Calculated properties

We ran DFT-r2SCAN on Nb4V4Ru4Al3Ga (P-43m) (on the lattice of Nb4Mn4Ru4Al3Ga) and found that its magnetization M is 0.74 μ_B/atom.